Simulation summary

Nb₂O₃ [R3̄] / r2SCAN meta-GGA / ρ: 5.69 g/cm3 / ΔE vs. competing phases: -24 meV per atom / crystal binding energy relative to isolated atoms: 6.86 eV/atom
ErNb₄Se₈ [P6̄m2] / r2SCAN+rVV10 / ρ: 6.52 g/cm3 / ΔE vs. competing phases: 15 meV per atom / DOS at EF: 0.37 per eV per atom